At the DFT-PBEsol level, ordered Hf0.5Ti0.5 (C2/m) shows a mean separation ⟨d⟩ between hafnium and its 12 closest neighbors of 3.011 Å and a mean separation ⟨d⟩ between titanium and its 12 closest neighbors of 2.999 Å.
At the DFT-PBE level, Hf3TiSi2Ge2 (Fmmm) shows a mean separation ⟨d⟩ between hafnium and its 12 closest neighbors of 2.959 Å.
At the DFT-PBEsol level, YHf3 (Imm2) shows a mean separation ⟨d⟩ between hafnium and its 12 closest neighbors of 3.200 Å.